Computed values

We ran HSE06 on Ag6Au2In (Immm) and found that its calculated band gap is 0.00 eV.